Computed values

1. SnNiLa3 (P6_3/mmc, hexagonal), (10-10) face, t_film = 19.2 Å: DFT-r2SCAN electronic density of states near the Fermi level (within about 0.2 eV) 1.020 states/eV per atom
2. PtTa (P4/mmm, tetragonal), (110) face, t_film = 13.8 Å: DFT-PBEsol electronic density of states near the Fermi level (within about 0.2 eV) 0.784 states/eV per atom
3. Ag2PtBa4 (C2/m, monoclinic), (110) face, t_film = 9.0 Å: SG4 electronic density of states near the Fermi level (within about 0.2 eV) 0.780 states/eV per atom
4. AlCoNb (Pnma, orthorhombic), (010) face, t_film = 7.7 Å: MS0 electronic density of states near the Fermi level (within about 0.2 eV) 0.677 states/eV per atom
5. Ga3Ag3Mg (R-3m, rhombohedral), (11-20) face, t_film = 8.3 Å: DFT-r2SCAN (remark: doubtful) electronic density of states near the Fermi level (within about 0.2 eV) 0.308 states/eV per atom
6. Ag3Ti4 (I4/mmm, tetragonal): DFT-r2SCAN electronic density of states near the Fermi level (within about 0.2 eV) 0.560 states/eV per atom
7. Ga2Rh2Ge (P-3m1, trigonal), (10-10) face, t_film = 7.2 Å: DFT-r2SCAN (remark: doubtful) electronic density of states near the Fermi level (within about 0.2 eV) 0.446 states/eV per atom
8. Ni4YSb2 (P4_2/mnm, tetragonal), (100) face, t_film = 3.7 Å: optPBE-vdW electronic density of states near the Fermi level (within about 0.2 eV) 1.349 states/eV per atom
9. Sr2Ca3Zn2 (C2/m): HSE03 electronic density of states near the Fermi level (within about 0.2 eV) 0.943 states/eV per atom
10. LiO3 (Imm2, orthorhombic), (010) face, t_film = 7.5 Å: TASK electronic density of states near the Fermi level (within about 0.2 eV) 0.202 states/eV per atom
11. CoUP2 (P4/nmm, tetragonal): DFT (LDA) electronic density of states near the Fermi level (within about 0.2 eV) 1.764 states/eV per atom, spin polarisation near the Fermi level 42.22 %, maximum site-projected spin moment 0.953 Bohr magnetons
12. MgNi2In (P63/mmc), (10-10) surface, 11.1 Å film: DFT-r2SCAN electronic density of states near the Fermi level (within about 0.2 eV) 0.689 states/eV per atom
13. InTi (Pmma, orthorhombic), (100) face, t_film = 9.7 Å: DFT-r2SCAN electronic density of states near the Fermi level (within about 0.2 eV) 1.290 states/eV per atom
14. PdNi3 (R-3m): PBEsol+SOC electronic density of states near the Fermi level (within about 0.2 eV) 1.648 states/eV per atom, maximum site-projected spin moment 0.681 Bohr magnetons, maximum absolute site-resolved orbital moment m_orb 0.056 Bohr magnetons
15. Ba3Pd2Ga2 (Immm), (100) surface, 4.3 Å film: WC electronic density of states near the Fermi level (within about 0.2 eV) 0.737 states/eV per atom
16. NiPdSb (F-43m, cubic), (110) face, t_film = 6.2 Å: DFT (LDA) electronic density of states near the Fermi level (within about 0.2 eV) 0.853 states/eV per atom